Computed values

crystal, space group, case, theory, result
AgIr2Te4, No. 164, -, r2SCAN+rVV10, net spin moment 0.00 Bohr magnetons per atom
InSbS4, I-4, -, r2SCAN+rVV10, heat of formation -0.33 eV per atom
RuSiP3, No. 163, -, HSE06, calculated bandgap 0.00 eV
LiI, I4/mmm, -, r2SCAN+D4, net spin moment 0.00 Bohr magnetons per atom
Li5ErO4, No. 13, (102) surface, r2SCAN, γ_surf 0.76 J m⁻²
BaIrSi3, No. 107, (110) surface, r2SCAN, γ_surf 0.95 J m⁻²
ScNb3O6, No. 167, -, HSE06, heat of formation -2.83 eV per atom
HgZnSnTe4, I-4, -, HSE06, calculated bandgap 1.19 eV